* ZrWNb2 [Fm-3m]: r2SCAN electron-phonon resistivity at 300 K 28.3 μΩ cm
* ZrNbAl4 [F-43m], +1% biaxial strain in the (001) plane: optB86b-vdW average DOS within approximately ±0.2 eV of the Fermi level 0.394 states/eV per atom, strain energy per atom 2.947 meV atom⁻¹, ⟨σ∥⟩ (tension positive) 2.812 GPa